HSE06 predicts that the beryllium–beryllium complex (Be<sub>Si</sub>–Be<sub>Si</sub>) in 4H-silicon carbide (P6<sub>3</sub>mc) (4H polytype, charge -1, spin 1/2, on the hexagonal site of Si and the hexagonal site of Si, about C1 symmetry, nucleus: Si with 4 C at 1.87 to 1.89 Å, 1.87 Å from the atom with the most spin) (remark: the isotropic part lacks core polarization) has a principal ²⁹Si hyperfine value (smallest in size) of 22.5 MHz, a principal ²⁹Si hyperfine value (middle in size) of 23.1 MHz and a principal ²⁹Si hyperfine value (largest in size) of 24.7 MHz.